DFT results

When an added Mo atom in a-SrTiO3 (q = +3 e, Fermi level in mid-gap, arithmetic mean over the global-minimum sites of the cells) is calculated with PBEsol on r2SCAN geometries (remark: not checked against measurements; a learned potential made the glass; this method may prefer other sites), the solution energy (against bulk Mo) is 0.14 eV and the solution energy (against a free Mo atom) is -6.98 eV.

When a Re atom occupying an Al lattice site (Re_Al) in IrAl in Pm-3m, No. 221 is calculated with r2SCAN (remark: not checked against measurements; the ideal crystal is unstable in this method), the solution energy (against bulk Re and bulk Al) is 4.60 eV.

When a Zn atom occupying an Ir lattice site (Zn_Ir) in iridium oxide (IrO2) in P42/mnm, No. 136 is calculated with PBEsol on r2SCAN geometries (remark: not checked against measurements), the solution energy (against bulk Zn and bulk Ir) is -1.00 eV.

We ran DD-PBE0 on r2SCAN geometries on an extra Y atom in FSG dielectric (SiOF) (7% F) (q = +3 e, Fermi level in mid-gap, arithmetic mean over the global-minimum sites of the cells) (remark: not checked against measurements; the glass is a bond-switching model) and found that its solution energy (against a free Y atom) is -4.89 eV.